Computed values

Task: estimate the LAK on r²SCAN geometries result for a Zn atom (bonded to 4 O; 3.36 Å from the defect) at an O vacancy holding one H (charge -1; as H on metal; the missing O was bonded to 1 In, 1 Ga and 1 Zn; nearest metals Zn at 1.5 Å, Ga at 1.9 Å, In at 2.2 Å, Zn at 2.7 Å and In at 3.1 Å) in low-density amorphous InGaZnO4 (5.24 g/cm³) (remark: such values missed their lab check; a learned potential made the glass; metals trap two of the electrons, and in HSE06 such forms are almost never as stable as charge +1; the sign means little, as η is near 1).
Answer: electric quadrupole interaction constant C_Q(⁶⁷Zn) 17.6 MHz